| formula | case | method | remark | Bader charge of Si (ground state) [e] | Bader charge of Si (with the core hole, counting its charge) [e] |
|---|---|---|---|---|---|
| α-cristobalite SiO2(101) with 4.9 NH2 per nm² | surface Si atom (bonded to 4 O; 2.4 Å below the surface's top heavy atom; one of 4 alike) | r²SCAN on r²SCAN+rVV10 geometries | one of several forms of this termination; the surface is metastable, as it has a lower form | 3.24 | 3.52 |